Simulation summary

compound  system  method  remark  lowest segregation energy, referenced to a substitutional site in bulk Cu (negative values favour segregation) [eV]
solute Zn atom at the [1-10] symmetric tilt CSL boundary Σ19(331) in FCC Cu  one solute atom per 1.11 nm²  RPBE  the same calculation in r2SCAN missed its lab check  -0.06